Simulation summary

Br_{Se} in PtSeTe in P3m1 (on 1 of 9 sublattice sites) was studied in GGA-PBE (remark: doubtful: it includes the strain energy of another functional's geometry), where its substitution energy equals 0.3 eV.